{"compound": "melt-quenched amorphous InGaZnO4 (quench rate 270 K/ps)", "system": "O atom (bonded to 2 In and 1 Zn; to 2 In and 2 Zn without the defect; 3.19 Å from the defect) at interstitial H (charge -1; as H on metal; nearest metals Zn at 1.6 Å, In at 1.8 Å, Zn at 3.0 Å, Ga at 3.2 Å and In at 3.3 Å)", "method": "HSE06 on r²SCAN geometries", "remark": "such values missed their lab check; a learned potential made the glass; usually not the lowest form at this charge; includes a lasting rearrangement of the glass", "electric quadrupole coupling constant C_Q of the O-17 nucleus [MHz]": 4.42}